Computed values

formula, space group, system, theory, charge-state transition level (2-/3-) referenced to the VBM [eV], charge-state transition level (2-/3-) under the CBM [eV]
orthorhombic Ga5As3S3, #25, "Ga-site vacancy, 1a site at (0, 0, 0)", r²SCAN with HSE06 band edges, 1.16, 0.55